DFT results

r2SCAN predicts that an O atom (bonded to 1 In and 2 Ga; 3.42 Å from the defect) at an O vacancy (charge 0; the missing O was bonded to 1 In, 1 Ga and 2 Zn; nearest metals Ga at 1.5 Å, Zn at 1.8 Å, In at 2.3 Å, Zn at 2.6 Å and Ga at 3.4 Å) in amorphous InGaZnO4 (cooled at 270 K/ps) (remark: not checked against measurements; a learned potential made the glass; the structure isn't a minimum in HSE06; includes a lasting rearrangement of the glass; with the core hole its sign may differ) has an initial-state contribution to the O 1s binding energy shift from the average over O atoms in the defect-free film of -0.11 eV and an O 1s BE shift (initial state only, same atom, defective minus pristine) of -0.10 eV.